First-principles data

r2SCAN+D3(BJ) run on HfCs2O3 (P2_1/c, #14) finished: lowest optical phonon frequency at Γ (imaginary shown as negative) = 16.12 1/cm
HSE06+D3 run on urea (CH4N2O), at p = 6 GPa finished: lowest optical phonon frequency at Γ (imaginary shown as negative) = -61.97 1/cm
PET-MAD-S 1.6 (machine-learned potential) run on BaInAlF6 (P312) finished: lowest optical phonon frequency at Γ (imaginary shown as negative) = 39.14 1/cm
rev-vdW-DF2 run on Mn2GeBr6 (P-31m, #162) finished: lowest optical phonon frequency at Γ (imaginary shown as negative) = 49.43 1/cm